SbBN2 [P-4m2, No. 115]; DFT (r2SCAN); density of electronic states g(E) within roughly 0.2 eV on either side of the Fermi level: 0.518 states/eV per atom; mean Fermi velocity ⟨vF⟩: 4.299 10⁵ m/s
Ta3MoSnP3 [Amm2, No. 38]; r2SCAN-L; density of electronic states g(E) within roughly 0.2 eV on either side of the Fermi level: 0.434 states/eV per atom
TiNiCuAl [P-6m2, No. 187], in the unit cell of ZrNiCuAl; HISS; density of electronic states g(E) within roughly 0.2 eV on either side of the Fermi level: 0.542 states/eV per atom
GaAlNAs [P3m1, No. 156]; DFT (r2SCAN); density of electronic states g(E) within roughly 0.2 eV on either side of the Fermi level: 0.064 states/eV per atom
RuPdAs [P4/nmm, No. 129]; DFT (PBEsol); density of electronic states g(E) within roughly 0.2 eV on either side of the Fermi level: 1.235 states/eV per atom; ħω_p (directional average): 3.817 eV; ωp (basal plane): 4.107 eV; Drude ħω_p (c-axis component): 3.158 eV; direction-averaged resistivity scaling figure of merit (ρ0λ): 9.533 10⁻¹⁶ Ω m²; bulk resistivity × MFP, basal plane: 8.498 10⁻¹⁶ Ω m²
TiPt4Al [Cmmm, No. 65], under biaxial strain of +3% in the (001) plane, other dimensions fixed; DFT (r2SCAN); density of electronic states g(E) within roughly 0.2 eV on either side of the Fermi level: 0.417 states/eV per atom; strain energy per atom: 34.16 meV per atom; mean in-plane stress (negative in compression): 11.03 GPa
CuZn2Ge [Pmm2, No. 25]; DFT-LDA; density of electronic states g(E) within roughly 0.2 eV on either side of the Fermi level: 0.285 states/eV per atom; mean Fermi velocity ⟨vF⟩: 9.514 10⁵ m/s
RhAl3 [P63/mmc]; DFT (PBEsol); density of electronic states g(E) within roughly 0.2 eV on either side of the Fermi level: 0.210 states/eV per atom; Voigt–Reuss–Hill shear modulus: 56.47 GPa; isotropic Young's modulus in the Voigt–Reuss–Hill (VRH) scheme: 149.9 GPa; elastic stiffness coefficient c11: 234.6 GPa; elastic stiffness coefficient c12: 162.9 GPa; elastic stiffness coefficient c13: 48.12 GPa